Calculated properties

Zr4Co3Ru (Pmmm) by r2SCAN meta-GGA => worst-axis ρ0λ 14.2 ×10⁻¹⁶ Ω m², current spin polarization 15 %
K3LiMn2Cl9 (potassium lithium manganese chloride) (P-3m1) by r2SCAN+U => worst-axis ρ0λ 311 ×10⁻¹⁶ Ω m², current spin polarization 100 %
Ba-Ca-Ni-Ga compound BaCaNiGa (R3m) by r2SCAN+rVV10 => worst-axis ρ0λ 55.4 ×10⁻¹⁶ Ω m²
Sr-Ag-In compound Sr3Ag2In (P4/mmm) by r2SCAN meta-GGA => worst-axis ρ0λ 32.1 ×10⁻¹⁶ Ω m²
Sr-Ag-In-Ga compound Sr2AgIn4Ga3 (P-4m2) by r2SCAN meta-GGA => worst-axis ρ0λ 55.3 ×10⁻¹⁶ Ω m²
Ti-Nb-Mn compound Ti3NbMn (C2/m) by r2SCAN meta-GGA => worst-axis ρ0λ 25.7 ×10⁻¹⁶ Ω m²
Sc6IrTe2 (P-62m) by r2SCAN meta-GGA => worst-axis ρ0λ 50.0 ×10⁻¹⁶ Ω m², current spin polarization 25 %
Mg3Zr2NbN6 (C2/m) by r2SCAN meta-GGA => worst-axis ρ0λ 46.0 ×10⁻¹⁶ Ω m²